DFT results

We ran LDA on a 5-layer stack of WSe2 in AbA BcB CbC BcB CbC stacking (sites lettered from the bottom, anions in capitals) (remark: not checked against measurements) and found that its mean electrostatic potential at layer 2's atoms minus layer 1's (from the bottom) is -50.7 mV, its mean electrostatic potential at layer 3's atoms minus layer 2's (from the bottom) is -1.5 mV, its mean electrostatic potential at layer 4's atoms minus layer 3's (from the bottom) is 0.1 mV and its mean electrostatic potential at layer 5's atoms minus layer 4's (from the bottom) is -13.1 mV.

When a 4-layer stack of MoS2 in AbA BcB CbC BaB stacking (sites lettered from the bottom, anions in capitals) is calculated with r²SCAN+rVV10 (remark: not checked against measurements), the mean electrostatic potential at layer 2's atoms minus layer 1's (from the bottom) is -47.2 mV, the electron transfer upward from layer 1 to layer 2 is 1.69 ×10¹² cm⁻², the mean electrostatic potential at layer 3's atoms minus layer 2's (from the bottom) is -0.9 mV, the electron transfer upward from layer 2 to layer 3 is -0.05 ×10¹² cm⁻², the mean electrostatic potential at layer 4's atoms minus layer 3's (from the bottom) is -61.7 mV and the electron transfer upward from layer 3 to layer 4 is 1.79 ×10¹² cm⁻².

We ran HSE06 on r²SCAN+rVV10 geometries on a 5-layer stack of BN in Ab Ca Bc Ca Ab stacking (sites lettered from the bottom, anions in capitals) (remark: not checked against measurements) and found that its mean electrostatic potential at layer 2's atoms minus layer 1's (from the bottom) is -91.1 mV, its mean electrostatic potential at layer 3's atoms minus layer 2's (from the bottom) is -113.5 mV, its mean electrostatic potential at layer 4's atoms minus layer 3's (from the bottom) is 113.5 mV and its mean electrostatic potential at layer 5's atoms minus layer 4's (from the bottom) is 91.1 mV.

When 4L WS2 in the AbA/CaC/AbA/BcB stacking sequence (sites lettered from the bottom, anions in capitals) is calculated with optB86b-vdW (remark: not checked against measurements), the mean electrostatic potential at layer 2's atoms minus layer 1's (from the bottom) is 63.9 mV, the mean electrostatic potential at layer 3's atoms minus layer 2's (from the bottom) is -57.4 mV and the mean electrostatic potential at layer 4's atoms minus layer 3's (from the bottom) is -64.4 mV.